First-principles data

Ni3Sn (space group Pmmn) ((001) top surface, current along [100], single crystal with fully diffuse surfaces, with the a axis shorter than b) was studied in r2SCAN + a Boltzmann size-effect model (remark: not checked against measurements; its bulk resistivity comes from a calculation that missed its lab check), where its film resistivity ρ at t = 5 nm, T = 295 K equals 12.7 micro-ohm cm, its film resistivity ρ at t = 10 nm, T = 295 K equals 10.0 micro-ohm cm and its film resistivity ρ at t = 20 nm, T = 295 K equals 8.46 micro-ohm cm.
SnP (space group I4mm) was studied in r2SCAN+SOC (remark: not checked against measurements), where its ħ²ω_p² (Drude, E ∥ a) equals 77.8 eV² and its (ħω_p,c)² equals 8.28 eV².
Within RPBE//rev-vdW-DF2, the dissociation of adsorbed CH3C(C)CH2 into adsorbed CH3C(C)CH and H on Rh(111) is found to have a transition-state energy relative to the adsorbed reactant of 0.61 eV.
Within LDA, monoclinic (P21/c) ZrO2 with Y on 6.25% of the cation sites, Gd on 6.25% of the cation sites and compensating vacancies on 3.12% of the O sites (stress-free, one quasi-random Zr28Y2Gd2O62 cell) (remark: not checked against measurements; 4f levels left out) is found to have a calculated energy band gap (counting any defect levels) of 3.50 eV.
An In atom (neighbours O at 2.07, 2.07, 2.11, 2.16 and 2.23 Å; nearest metal In at 3.21 Å; 4.39 Å from the defect) at an O vacancy holding one H (charge 0; as H on metal; the missing O was bonded to 3 In and 1 Ga; nearest metals Ga at 1.6 Å, In at 2.3 Å, In at 2.5 Å, In at 3.6 Å and Ga at 3.8 Å) in amorphous In-Ga-Zn oxide (In:Ga:Zn = 3:1:1) was studied in HSE06 on r2SCAN geometries (remark: a learned potential made the glass; it may ionize in a larger cell; this form is never the stable one in HSE06), where its s-channel spin population in the atom's projector augmented-wave sphere equals 0.005 electrons, its spin-up minus spin-down p occupancy of the atom's PAW sphere equals 0.001 electrons and its local d spin magnetization in the PAW sphere equals 0.001 electrons.
1,2,4-triazole adsorbed on bare Cu(111) (coverage 1.14 per nm², intact) was studied in r2SCAN+rVV10, where its Bader charge on the adsorbate (net, positive for electron loss) equals 0.05 e and its adsorption-induced work function change equals -0.66 eV.
Within r²SCAN, Zr at the Σ7 (21-30)[0001] symmetric tilt grain boundary in hcp Ru (substituting for Ru 0.8 Å from the boundary plane, one solute atom per 0.61 nm²) (remark: this method missed its lab check) is found to have a dopant or impurity segregation energy, bulk Ru substitutional site as zero (negative if trapped) of -0.90 eV.
Within r2SCAN+rVV10, the reaction H2O(g) → OH* + H* (dissociative adsorption; OH goes to the Ga atom and H to the N atom) at two bonded surface atoms (bare Ga and bare N) on clean (10-10) surface of GaN (1.32 nm² cell) (remark: not checked against measurements) is found to have a reaction energy relative to the separated reactants of -2.51 eV.
monoclinic (P21/c) ZrO2 with Y on 12.5% of the cation sites and compensating vacancies on 3.12% of the O sites, with the dopants filling adjacent cation planes in turn, normal to the polar phase's b axis (stress-free, Zr28Y4O62 cell) was studied in r2SCAN+rVV10, where its average Born effective charge of Y equals 3.92 e, its average Born effective charge of Zr equals 5.22 e and its average Born effective charge of O equals -2.61 e.
The reaction O-H* + MoCp2H2 → O-MoH2(C5H5)* + CpH (MoCp2H2 = bis(cyclopentadienyl)dihydridomolybdenum) at a full inhibitor layer of acetylacetone (enol) (bound by Hacac + OH* → C5H7O2* + H2O; 3.6 per nm²), less one molecule per cell, on a-Al2O3 (7.2 OH/nm²) (1.11 nm² cell, gas at 10 Pa) was studied in transition-state theory on rev-vdW-DF2//r2SCAN+rVV10 (remark: not checked against measurements; an unconfirmed saddle; one patch of a glass that a learned potential made; the slab has a lower form; with estimated vibrations), where its Arrhenius activation energy for reaction from the adsorbed state (250 °C) equals 2.48 eV, its base-10 logarithm of the unimolecular rate constant from the adsorbed state in s⁻¹ at 250 °C equals -11.6 and its log10 of the reaction probability per impingement at T = 250 °C equals -25.5.
The reaction P-O + NH3 → P-NH2 + H-O of one molecule with one P-O bond in borophosphosilicate glass with three B and two P to 14 Si (modelled as Si28B6P4O75) (at one 1.58 Å bond picked as typical, with the attacked P bonded to 4 O, and the leaving O to 1 B and 1 P at an angle of 140° to the bond) was studied in r2SCAN on r2SCAN+rVV10 geometries (remark: the same calculation in r2SCAN+rVV10 missed its lab check on reaction energies; the glass is a bond-switching model; other bonds change too), where its net reaction energy E_rxn (reference: molecule in vacuum and empty glass matrix, negative values favorable) equals 0.09 eV.
δ-Ni5Ga3 (with the a axis shorter than b) was studied in r2SCAN + Boltzmann transport (remark: this method missed its lab check), where its ρa(295 K), phonon-limited equals 11.4 micro-ohm cm, its ρb(295 K), phonon-limited equals 16.4 micro-ohm cm, its ρc(295 K), phonon-limited equals 12.9 micro-ohm cm and its phonon-limited electrical resistivity at 295 K, averaged over directions equals 13.2 micro-ohm cm.